Computed values

We ran HSE06 hybrid DFT on the (Li_Ga–Cl_O) defect complex in beta-Ga₂O₃ (space group C2/m) (remark: the host may rearrange around Cl_O–Li_Ga(+2)) and found that its total spin moment for q = +2 is 1 μB.